Relaxed structures from a DFT study of these cases:
- an O vacancy with added H near the interface of orthorhombic HfO2(100) on amorphous SiO2
- an O vacancy near the interface of orthorhombic HfO2(100) on amorphous SiO2

They can include metastable forms and reference structures, such as a clean host or a free molecule. Learned potentials proposed many of the starting structures, and made any amorphous part.

A periodic cell (HHf50O173Si37, charge +3), relaxed in r2SCAN:
261
Lattice="11.2608 0 0 0.0512 11.2991 0 0 0 25.829" pbc="T T T"
O 11.143 10.247 0.017
O 6.686 1.091 0.133
O 2.844 6.024 0.164
O 4.909 7.659 0.212
O 9.247 1.919 0.323
O 0.3 6.762 0.329
O 7.21 8.847 0.277
O 4.818 4.128 0.444
O 2.428 10.92 0.382
Hf 2.405 1.843 0.914
Hf 9.058 4.121 0.932
Hf 1.061 4.945 0.884
Hf 3.517 9.278 1.032
Hf 11.229 8.59 1.154
Hf 6.781 10.699 1.229
Hf 5.872 2.788 1.347
Hf 4.597 5.883 1.253
Hf 10.42 0.615 1.412
Hf 8.178 7.387 1.389
O 4.212 1.589 1.794
O 10.852 3.702 1.839
O 8.737 10.696 1.755
O 6.53 6.178 1.874
O 1.826 8.429 1.894
O 7.666 3.33 2.425
O 2.017 3.404 2.432
O 5.323 10.072 2.419
O 0.935 1.099 2.451
O 9.88 7.912 2.541
O 8.845 5.592 2.577
O 4.137 7.908 2.65
O 6.469 1.026 2.717
O 3.25 5.583 2.677
O 10.993 10.193 2.668
O 0.722 6.112 2.962
O 7.466 8.601 3.028
O 9.761 1.615 3.127
O 5.29 3.951 3.072
O 3.009 10.683 3.063
Hf 4.59 0.52 3.582
Hf 0.261 2.844 3.577
Hf 7.01 5.097 3.618
Hf 2.394 7.3 3.576
Hf 9.215 9.67 3.674
Hf 7.913 1.818 3.987
Hf 3.409 4.055 3.988
Hf 10.255 6.284 3.978
Hf 5.609 8.568 3.95
Hf 1.25 10.841 3.961
O 3.464 1.947 4.49
O 10.293 4.22 4.527
O 5.779 6.498 4.494
O 1.244 8.746 4.526
O 8.037 11.055 4.537
O 0.503 1.29 5.03
O 9.515 8.08 5.039
O 7.265 3.561 5.063
O 2.72 5.811 5.115
O 5.019 10.328 5.055
O 1.655 3.539 5.223
O 8.411 5.813 5.2
O 10.643 10.344 5.241
O 6.117 1.309 5.298
O 3.91 8.063 5.286
O 4.627 4.243 5.742
O 0.138 6.504 5.746
O 6.888 8.801 5.722
O 9.108 2.022 5.776
O 2.417 11.031 5.782
Hf 2.296 1.792 6.25
Hf 9.067 4.077 6.242
Hf 4.541 6.314 6.239
Hf 0.05 8.595 6.217
Hf 6.791 10.869 6.237
Hf 8.066 7.396 6.539
Hf 10.325 0.636 6.55
Hf 5.834 2.876 6.625
Hf 1.343 5.11 6.613
Hf 3.622 9.637 6.619
O 6.378 6.215 7.123
O 8.615 10.805 7.15
O 4.095 1.731 7.243
O 10.879 3.947 7.196
O 1.867 8.554 7.196
O 0.815 1.127 7.603
O 9.82 7.941 7.633
O 7.606 3.434 7.71
O 3.123 5.641 7.682
O 5.383 10.216 7.725
O 8.744 5.659 7.817
O 10.981 10.159 7.782
O 6.495 1.159 7.928
O 1.974 3.368 7.929
O 4.229 7.958 7.909
O 0.744 6.257 8.35
O 5.244 3.958 8.428
O 7.461 8.524 8.373
O 9.752 1.708 8.466
O 3.057 10.772 8.479
Hf 9.126 9.726 8.779
Hf 4.73 0.644 8.944
Hf 0.179 2.865 8.916
Hf 6.911 5.216 8.867
Hf 2.457 7.39 8.851
Hf 10.148 6.379 9.126
Hf 1.171 10.792 9.065
Hf 7.887 1.939 9.273
Hf 3.416 4.044 9.28
Hf 5.66 8.683 9.29
O 5.668 6.615 9.701
O 1.254 8.751 9.791
O 10.337 4.367 9.863
O 8.152 11.192 9.92
O 3.537 1.938 10.024
O 0.716 1.202 10.138
O 2.719 5.801 10.221
O 9.535 8.153 10.214
O 10.602 10.383 10.273
O 7.279 3.711 10.377
O 8.382 5.957 10.374
O 5 10.446 10.434
O 6.162 1.46 10.555
O 1.62 3.513 10.618
O 3.796 8.171 10.641
O 4.62 4.293 11.036
O 0.093 6.636 11.033
O 6.908 8.938 11.008
O 9.099 2.191 11.125
Hf 11.162 8.676 11.292
O 2.117 10.72 11.316
Hf 4.449 6.346 11.418
Hf 2.223 1.661 11.515
Hf 8.998 4.264 11.483
Hf 10 0.476 11.636
Hf 6.833 10.983 11.619
Hf 1.189 5.21 11.802
Hf 8.128 7.505 11.834
Hf 5.928 3.051 12.021
H 1.521 10.629 12.097
O 6.343 6.277 12.172
Hf 3.844 9.58 12.209
O 10.816 3.927 12.478
O 0.306 1.435 12.638
O 8.551 11.017 12.567
O 2.91 5.933 12.753
O 9.789 8.177 12.813
O 11.061 10.2 12.825
O 3.58 0.741 12.856
O 6.19 1.278 13.049
O 8.765 5.769 12.959
O 4.651 7.744 13.145
O 1.915 3.197 13.217
O 7.478 3.763 13.177
O 5.417 10.33 13.227
Si 0.273 2.844 13.427
O 4.503 3.264 13.48
Si 6.092 7.134 13.61
O 7.291 8.16 13.581
O 2.509 9.451 13.653
Si 4.934 0.546 13.781
O 0.771 5.751 13.756
Si 10.302 9.229 13.96
Si 7.829 5.089 14.141
Si 2.248 6.036 14.303
Si 3.181 3.406 14.358
O 6.454 5.894 14.618
O 0.296 8.523 14.674
O 10.988 2.713 14.879
Si 1.857 8.791 14.99
O 2.944 4.812 15.081
O 9.233 9.626 15.085
O 2.548 7.342 15.168
O 4.844 0.72 15.385
O 2.85 2.249 15.428
O 8.736 4.937 15.446
O 0.361 0.319 15.906
Si 10.99 1.768 16.206
O 9.499 7.336 16.341
Si 4.111 1.832 16.371
O 1.907 9.607 16.381
O 4.98 3.211 16.487
O 9.44 1.559 16.587
Si 9.25 8.926 16.589
Si 9.417 5.76 16.691
O 10.816 5.015 17.029
Si 0.672 10.456 17.033
O 7.432 3.115 17.214
O 0.535 2.604 17.321
O 10.574 9.584 17.284
O 7.855 9.167 17.409
Si 5.992 3.646 17.695
Si 8.608 2.207 17.819
O 3.688 1.377 17.856
Si 11.04 3.809 18.114
O 6.073 5.217 18.096
O 8.612 5.588 18.055
O 1.085 11.178 18.414
O 7.936 1.027 18.677
O 9.654 3.133 18.65
Si 7.116 8.934 18.881
O 5.529 2.804 18.987
Si 7.327 5.834 18.972
O 5.495 9.07 19.148
Si 4.261 1.865 19.325
O 0.673 4.299 19.332
O 7.348 7.401 19.281
O 1.263 6.886 19.654
O 10.064 0.045 19.767
Si 8.477 0.132 19.912
O 7.845 9.971 19.884
Si 0.386 10.919 19.866
O 4.764 0.565 20.108
O 0.502 9.34 20.079
O 3.074 8.73 20.333
O 3.281 2.661 20.356
O 7.458 5.063 20.375
Si 1.159 5.425 20.351
Si 1.544 8.219 20.539
Si 4.684 8.779 20.551
O 2.629 5.105 20.909
O 1.017 0.443 21.064
O 5.084 4.346 21.165
O 8.14 0.897 21.273
O 5.167 7.419 21.298
Si 3.57 3.909 21.393
O 0.167 5.509 21.635
Si 4.724 0.177 21.685
Si 6.585 4.611 21.656
O 5.055 9.899 21.666
O 1.115 7.909 22.08
O 7.244 3.258 22.22
O 3.296 0.469 22.332
Si 7.304 1.664 22.387
Si 1.715 0.664 22.492
O 5.825 1.027 22.505
O 6.479 5.76 22.802
Si 0.441 6.607 22.795
Si 5.444 7.009 22.843
O 3.393 3.677 22.998
O 1.403 2.134 23.105
O 4.062 6.69 23.622
O 10.34 6.777 23.648
O 1.255 10.893 23.621
O 6.154 8.208 23.712
O 8.124 1.424 23.772
O 1.575 6.175 23.858
Si 2.521 2.845 24.076
Si 2.792 6.941 24.617
O 3.318 1.742 24.94
O 2.609 8.469 25.141
Si 7.893 1.934 25.249
Si 10.115 6.441 25.225
Si 5.851 8.681 25.203
Si 1.137 11.08 25.201
O 1.867 3.573 25.445
O 10.606 4.777 25.476
O 7.39 3.431 25.622
O 5.177 10.106 25.606
O 0.579 1.245 25.748
O 8.575 5.895 25.8
O 9.616 7.991 25.823

A periodic cell (HHf50O173Si37, net moment 1 μB), relaxed in r2SCAN:
261
Lattice="11.2608 0 0 0.0512 11.2991 0 0 0 25.829" pbc="T T T"
O 9.634 7.978 0.003
O 11.153 10.226 0.024
O 6.695 1.077 0.139
O 2.866 6.014 0.163
O 4.924 7.639 0.218
O 9.261 1.907 0.304
O 0.332 6.766 0.324
O 7.226 8.844 0.269
O 4.844 4.136 0.417
O 2.439 10.916 0.388
Hf 2.396 1.838 0.945
Hf 9.066 4.116 0.949
Hf 1.082 4.957 0.953
Hf 3.536 9.291 1.089
Hf 11.241 8.58 1.183
Hf 4.609 5.868 1.288
Hf 6.795 10.689 1.255
Hf 10.419 0.611 1.433
Hf 5.866 2.789 1.352
Hf 8.187 7.38 1.4
O 8.746 10.7 1.746
O 4.215 1.587 1.785
O 10.859 3.681 1.836
O 6.548 6.177 1.865
O 1.842 8.417 1.886
O 0.943 1.085 2.447
O 7.663 3.316 2.415
O 2.011 3.387 2.43
O 5.314 10.046 2.405
O 9.883 7.9 2.55
O 8.853 5.583 2.564
O 4.143 7.876 2.648
O 6.457 1.01 2.719
O 3.202 5.561 2.653
O 10.989 10.188 2.668
O 0.712 6.101 2.94
O 5.281 3.988 3.029
O 7.472 8.615 3.001
O 3.013 10.662 3.027
O 9.759 1.611 3.116
Hf 4.591 0.504 3.604
Hf 0.256 2.836 3.607
Hf 7.024 5.093 3.637
Hf 2.405 7.294 3.609
Hf 9.231 9.656 3.708
Hf 7.911 1.806 4.012
Hf 3.41 4.055 4.009
Hf 10.257 6.276 4.005
Hf 5.626 8.549 3.968
Hf 1.254 10.826 3.978
O 3.475 1.952 4.459
O 10.286 4.213 4.507
O 5.781 6.486 4.468
O 1.23 8.738 4.496
O 8.049 11.045 4.527
O 0.497 1.279 5.016
O 7.256 3.553 5.047
O 9.514 8.071 5.045
O 5.03 10.311 5.033
O 2.721 5.799 5.101
O 1.659 3.529 5.204
O 8.418 5.805 5.187
O 3.911 8.045 5.249
O 10.657 10.332 5.245
O 6.133 1.287 5.297
O 4.637 4.237 5.719
O 0.152 6.501 5.718
O 6.902 8.782 5.697
O 2.438 11.032 5.726
O 9.105 2.011 5.754
Hf 2.292 1.79 6.261
Hf 9.059 4.077 6.276
Hf 4.535 6.315 6.267
Hf 0.051 8.589 6.261
Hf 6.809 10.849 6.271
Hf 10.308 0.626 6.589
Hf 5.825 2.859 6.648
Hf 1.338 5.109 6.641
Hf 8.085 7.387 6.588
Hf 3.624 9.628 6.617
O 10.89 3.929 7.142
O 6.382 6.202 7.096
O 1.892 8.512 7.123
O 4.103 1.713 7.192
O 8.626 10.768 7.156
O 0.822 1.126 7.578
O 9.841 7.934 7.642
O 7.6 3.421 7.697
O 3.126 5.628 7.66
O 5.395 10.188 7.685
O 8.757 5.652 7.799
O 10.986 10.167 7.795
O 6.495 1.143 7.935
O 1.976 3.363 7.905
O 4.228 7.939 7.86
O 0.742 6.236 8.323
O 7.476 8.503 8.345
O 9.731 1.721 8.402
O 5.219 3.92 8.407
O 3.067 10.78 8.367
Hf 9.167 9.68 8.842
Hf 4.729 0.622 8.947
Hf 0.168 2.871 8.918
Hf 6.912 5.193 8.871
Hf 2.45 7.373 8.866
Hf 1.212 10.818 9.095
Hf 10.155 6.351 9.248
Hf 7.902 1.925 9.327
Hf 3.41 4.002 9.315
Hf 5.66 8.651 9.292
O 1.246 8.795 9.644
O 5.615 6.573 9.654
O 10.294 4.333 9.802
O 8.193 11.195 9.925
O 3.499 1.92 9.97
O 0.605 1.223 10.103
O 2.741 5.769 10.204
O 8.23 5.99 10.308
O 9.605 8.137 10.253
O 5.024 10.405 10.335
O 10.635 10.366 10.303
O 7.245 3.692 10.373
O 6.147 1.424 10.578
O 1.587 3.505 10.601
O 3.797 8.154 10.553
O 0.296 6.719 10.942
O 6.968 8.92 10.937
O 4.622 4.264 11.042
O 9.13 2.201 11.089
O 2.188 10.798 11.102
Hf 4.443 6.355 11.403
Hf 0.132 8.739 11.363
Hf 2.157 1.552 11.488
Hf 8.986 4.328 11.488
Hf 9.971 0.452 11.637
Hf 6.766 10.918 11.627
Hf 1.183 5.225 11.804
Hf 8.233 7.51 11.82
Hf 5.918 3.043 12.056
O 6.346 6.334 12.138
H 1.877 8.397 12.21
Hf 3.503 9.591 12.164
O 10.804 3.972 12.512
O 0.283 1.468 12.618
O 8.48 11.047 12.566
O 2.944 5.852 12.758
O 9.922 8.154 12.83
O 3.509 0.905 12.876
O 11.014 10.285 12.882
O 8.728 5.832 13.01
O 6.129 1.268 13.088
O 4.595 7.753 13.095
O 5.25 10.341 13.09
O 1.899 3.245 13.23
O 7.427 3.82 13.217
Si 0.275 2.865 13.407
O 4.528 3.369 13.545
Si 6.074 7.235 13.53
O 7.279 8.263 13.504
Si 4.84 0.517 13.742
O 0.772 5.866 13.738
Si 10.352 9.248 13.966
O 2.726 9.788 14.004
Si 7.757 5.162 14.145
Si 3.161 3.475 14.346
Si 2.259 6.101 14.276
O 6.426 6.031 14.608
O 0.373 8.674 14.752
O 11.014 2.697 14.878
O 2.882 4.862 15.113
O 2.587 7.413 15.129
Si 1.944 8.903 15.085
O 9.239 9.591 15.091
O 4.779 0.688 15.367
O 2.844 2.321 15.442
O 8.646 4.976 15.48
O 0.41 0.297 15.942
Si 11.041 1.755 16.189
Si 4.101 1.831 16.334
O 9.524 7.335 16.401
O 5.024 3.176 16.497
O 9.49 1.538 16.594
Si 9.248 8.928 16.588
O 1.899 9.542 16.59
Si 9.397 5.754 16.694
O 10.79 4.982 17.009
Si 0.654 10.447 17.094
O 7.472 3.088 17.245
O 0.563 2.602 17.322
O 10.518 9.627 17.344
O 7.833 9.151 17.405
Si 6.02 3.605 17.7
O 3.684 1.391 17.842
Si 8.651 2.172 17.819
Si 11.049 3.796 18.1
O 6.094 5.177 18.109
O 8.641 5.574 18.097
O 1.011 11.238 18.464
O 7.974 0.979 18.661
O 9.686 3.094 18.672
Si 7.1 8.914 18.866
O 5.551 2.774 19.003
Si 7.336 5.812 18.98
O 5.48 9.058 19.146
Si 4.257 1.859 19.308
O 0.67 4.318 19.319
O 7.323 7.382 19.277
O 1.279 6.893 19.666
O 10.028 0.003 19.902
Si 8.443 0.103 19.931
O 7.815 9.942 19.89
Si 0.363 10.93 19.915
O 4.731 0.55 20.102
O 0.525 9.349 20.091
O 3.292 2.661 20.355
O 7.464 5.062 20.397
Si 1.164 5.427 20.351
O 3.084 8.73 20.368
Si 1.553 8.223 20.557
Si 4.696 8.781 20.565
O 2.634 5.096 20.904
O 0.995 0.462 21.104
O 5.085 4.348 21.177
O 8.044 0.892 21.26
O 5.187 7.426 21.311
Si 3.572 3.901 21.403
O 0.18 5.511 21.639
Si 4.702 0.182 21.684
Si 6.583 4.617 21.673
O 5.077 9.911 21.668
O 1.104 7.914 22.088
O 7.24 3.264 22.241
O 3.274 0.442 22.333
Si 7.264 1.669 22.405
Si 1.701 0.67 22.528
O 5.77 1.067 22.51
O 6.489 5.767 22.813
Si 0.456 6.602 22.812
Si 5.452 7.017 22.863
O 3.389 3.669 23.004
O 1.403 2.147 23.124
O 4.069 6.685 23.617
O 1.244 10.891 23.64
O 10.354 6.762 23.658
O 6.156 8.217 23.722
O 8.098 1.405 23.77
O 1.605 6.178 23.85
Si 2.522 2.852 24.111
Si 2.811 6.946 24.64
O 3.317 1.734 24.944
O 2.636 8.475 25.138
Si 10.137 6.431 25.247
Si 5.854 8.675 25.225
Si 1.142 11.067 25.227
Si 7.896 1.922 25.26
O 1.876 3.576 25.472
O 10.629 4.78 25.5
O 7.402 3.422 25.611
O 5.181 10.1 25.612
O 0.581 1.236 25.749
O 8.589 5.886 25.792

A periodic cell (HHf50O173Si37, charge -1), relaxed in r2SCAN:
261
Lattice="11.2608 0 0 0.0512 11.2991 0 0 0 25.829" pbc="T T T"
O 9.626 7.972 0
O 11.151 10.216 0.017
O 6.693 1.06 0.128
O 2.857 6.008 0.175
O 4.915 7.629 0.223
O 9.259 1.89 0.284
O 0.321 6.756 0.328
O 7.217 8.837 0.262
O 4.845 4.134 0.405
O 2.434 10.912 0.391
Hf 9.056 4.106 0.943
Hf 2.388 1.833 0.951
Hf 1.072 4.948 0.962
Hf 3.527 9.294 1.113
Hf 11.235 8.574 1.184
Hf 5.858 2.778 1.342
Hf 4.603 5.856 1.297
Hf 6.791 10.679 1.26
Hf 10.413 0.603 1.43
Hf 8.179 7.374 1.401
O 8.744 10.693 1.732
O 4.208 1.581 1.779
O 10.85 3.665 1.825
O 6.543 6.171 1.859
O 1.832 8.406 1.887
O 0.938 1.075 2.442
O 7.654 3.304 2.398
O 2.001 3.381 2.421
O 5.301 10.037 2.402
O 9.877 7.89 2.544
O 8.847 5.576 2.556
O 4.13 7.865 2.649
O 6.446 1 2.706
O 3.194 5.549 2.658
O 10.98 10.18 2.664
O 0.702 6.085 2.941
O 5.273 3.984 3.013
O 7.459 8.617 2.986
O 3.003 10.648 3.017
O 9.751 1.601 3.103
Hf 4.585 0.492 3.613
Hf 0.252 2.825 3.606
Hf 7.014 5.091 3.635
Hf 2.399 7.28 3.618
Hf 9.225 9.646 3.71
Hf 7.904 1.79 4.001
Hf 3.406 4.044 4.019
Hf 10.247 6.267 4.012
Hf 5.608 8.546 3.973
Hf 1.246 10.815 3.982
O 3.456 1.939 4.446
O 10.271 4.198 4.489
O 5.777 6.483 4.462
O 1.217 8.72 4.493
O 8.037 11.036 4.506
O 0.488 1.27 5.007
O 7.246 3.537 5.03
O 9.499 8.06 5.026
O 5.008 10.301 5.028
O 2.707 5.786 5.1
O 1.645 3.524 5.193
O 8.409 5.79 5.172
O 3.895 8.031 5.25
O 10.658 10.32 5.243
O 6.125 1.274 5.277
O 9.097 1.992 5.739
O 4.631 4.225 5.713
O 0.136 6.483 5.739
O 6.886 8.784 5.673
O 2.418 11.006 5.721
Hf 2.273 1.772 6.266
Hf 9.043 4.045 6.256
Hf 4.51 6.314 6.292
Hf 0.051 8.584 6.27
Hf 6.799 10.844 6.277
Hf 10.291 0.603 6.604
Hf 5.827 2.838 6.641
Hf 1.338 5.09 6.645
Hf 8.049 7.396 6.566
Hf 3.58 9.597 6.653
O 10.871 3.93 7.123
O 6.36 6.198 7.088
O 1.864 8.458 7.146
O 8.624 10.736 7.122
O 4.098 1.701 7.167
O 0.809 1.109 7.58
O 9.837 7.889 7.589
O 7.604 3.389 7.69
O 3.103 5.609 7.652
O 5.374 10.175 7.66
O 1.974 3.338 7.846
O 8.683 5.627 7.752
O 10.971 10.156 7.823
O 6.482 1.137 7.92
O 4.222 7.916 7.877
O 7.481 8.499 8.311
O 9.72 1.665 8.402
O 5.244 3.915 8.386
O 0.724 6.15 8.44
O 3.027 10.758 8.369
Hf 4.718 0.6 8.935
Hf 0.171 2.843 8.905
Hf 6.898 5.168 8.884
Hf 9.177 9.71 8.893
Hf 2.42 7.328 8.984
Hf 10.06 6.316 9.091
Hf 1.171 10.792 9.18
Hf 3.426 3.954 9.272
Hf 5.669 8.638 9.264
Hf 7.912 1.915 9.351
O 5.66 6.563 9.648
O 10.134 4.22 9.682
O 1.198 8.776 9.653
O 8.111 11.182 9.841
O 3.502 1.93 9.902
O 0.589 1.221 10.112
O 9.592 8.101 10.128
O 2.876 5.692 10.175
O 8.282 5.964 10.318
O 5.039 10.381 10.286
O 7.281 3.694 10.4
O 10.638 10.315 10.419
O 1.559 3.543 10.485
O 6.124 1.439 10.577
O 3.831 8.134 10.567
O 6.984 8.907 10.906
O 4.664 4.223 11.031
O 10.766 6.251 11.097
O 2.319 10.887 11.089
O 9.111 2.191 11.159
Hf 0.206 8.199 11.314
Hf 4.505 6.339 11.41
Hf 2.195 1.617 11.467
Hf 9.077 4.317 11.461
Hf 6.741 10.93 11.601
Hf 10.055 0.424 11.736
Hf 1.271 5.396 11.657
Hf 8.279 7.569 11.795
Hf 5.955 3.069 12.092
O 6.405 6.353 12.133
Hf 3.487 9.577 12.146
H 1.839 8.542 12.29
O 10.825 4.042 12.509
O 8.436 11.021 12.477
O 0.395 1.592 12.553
O 3.053 5.876 12.764
O 9.933 8.408 12.773
O 3.561 1.135 12.885
O 8.801 5.889 12.981
O 6.17 1.307 13.118
O 4.658 7.79 13.096
O 5.193 10.421 13.051
O 1.981 3.365 13.176
O 7.519 3.861 13.197
O 10.854 10.746 13.312
Si 0.371 2.967 13.362
Si 6.13 7.266 13.517
O 7.325 8.306 13.47
O 4.629 3.532 13.616
O 0.812 6.11 13.562
Si 4.839 0.596 13.733
Si 10.321 9.423 14.007
O 2.741 9.896 13.999
Si 7.841 5.208 14.118
Si 2.279 6.215 14.2
Si 3.202 3.602 14.322
O 6.515 6.076 14.601
O 0.359 8.765 14.723
O 11.143 2.761 14.847
Si 1.93 8.995 15.049
O 2.8 4.963 15.096
O 2.597 7.514 15.079
O 9.174 9.562 15.152
O 4.775 0.753 15.364
O 2.877 2.442 15.423
O 8.714 5.013 15.47
O 0.443 0.344 15.972
Si 11.096 1.814 16.146
Si 4.105 1.909 16.317
O 9.524 1.646 16.513
O 5.046 3.235 16.529
O 9.587 7.344 16.479
Si 9.264 8.927 16.634
O 1.899 9.579 16.585
Si 9.428 5.764 16.721
O 10.814 4.99 17.052
Si 0.664 10.484 17.104
O 0.602 2.621 17.324
O 7.495 3.121 17.271
O 10.523 9.672 17.368
O 7.849 9.122 17.463
Si 6.044 3.624 17.736
O 3.675 1.452 17.823
Si 8.69 2.189 17.781
Si 11.08 3.789 18.117
O 8.645 5.575 18.112
O 6.107 5.19 18.179
O 1.021 11.25 18.491
O 8.042 0.948 18.58
O 9.717 3.078 18.68
Si 7.111 8.904 18.911
O 5.581 2.758 19.023
Si 7.366 5.818 19.028
O 5.484 9.019 19.154
Si 4.256 1.871 19.294
O 0.693 4.293 19.351
O 7.365 7.384 19.364
O 1.268 6.88 19.674
Si 8.447 0.126 19.908
O 7.78 9.981 19.921
Si 0.364 10.925 19.929
O 10.078 11.281 19.945
O 4.693 0.537 20.074
O 0.522 9.343 20.1
O 3.31 2.679 20.357
O 7.503 5.052 20.439
Si 1.172 5.418 20.369
O 3.076 8.717 20.363
Si 1.545 8.213 20.559
Si 4.685 8.765 20.566
O 2.645 5.109 20.927
O 0.994 0.46 21.116
O 8.033 0.989 21.189
O 5.099 4.37 21.185
O 5.167 7.415 21.325
Si 3.588 3.911 21.413
Si 4.692 0.178 21.658
Si 6.592 4.629 21.702
O 0.183 5.499 21.653
O 5.066 9.907 21.654
O 1.102 7.905 22.092
O 3.278 0.446 22.332
O 7.222 3.281 22.302
Si 7.259 1.68 22.392
Si 1.706 0.672 22.535
O 5.772 1.06 22.47
O 6.491 5.785 22.834
Si 0.454 6.596 22.823
Si 5.438 7.02 22.878
O 3.404 3.664 23.01
O 1.409 2.15 23.126
O 4.06 6.673 23.631
O 1.252 10.889 23.642
O 10.348 6.758 23.659
O 6.131 8.232 23.723
O 8.089 1.373 23.752
O 1.601 6.174 23.86
Si 2.528 2.85 24.117
Si 2.804 6.943 24.656
O 3.318 1.728 24.946
O 2.626 8.472 25.143
Si 7.893 1.902 25.244
Si 10.129 6.423 25.25
Si 5.837 8.673 25.234
Si 1.14 11.061 25.23
O 1.876 3.574 25.472
O 10.623 4.773 25.495
O 7.401 3.404 25.59
O 5.166 10.096 25.622
O 0.577 1.23 25.744
O 8.58 5.878 25.787
